Calculated properties

Li4PdH4 (space group I4/mmm)
functional: phonons alone in r2SCAN, at 300 K
mean free path of electrons at 300 K in r2SCAN: 39.1 nm

cubic Ca1 H6 Ra1 Rh2 (space group Fm$\bar{3}$m)
functional: phonons alone in r2SCAN, at 300 K
mean free path of electrons at 300 K in r2SCAN: 8.4 nm

rhombohedral As1 S1 Th2 (space group R$\bar{3}$m)
functional: phonons alone in r2SCAN, at 300 K
mean free path of electrons at 300 K in r2SCAN: 7.1 nm

PtTl (space group P6/mmm)
functional: phonons alone in r2SCAN, at 300 K
mean free path of electrons at 300 K in r2SCAN: 11.2 nm

rhombohedral Cu1 Ge1 P1 Se1 (space group R3m)
functional: phonons alone in r2SCAN, at 300 K
mean free path of electrons at 300 K in r2SCAN: 14.1 nm

tetragonal La1 Pd3 (space group I4/mmm)
functional: phonons alone in r2SCAN, at 300 K
mean free path of electrons at 300 K in r2SCAN: 5.1 nm

trigonal La1 Pt2 Sb2 Sr1 (space group P$\bar{3}$m1)
functional: phonons alone in r2SCAN, at 300 K
mean free path of electrons at 300 K in r2SCAN: 12.3 nm

hexagonal Cd1 Ga2 Pt3 (space group P6/mmm)
functional: phonons alone in r2SCAN, at 300 K
mean free path of electrons at 300 K in r2SCAN: 16.0 nm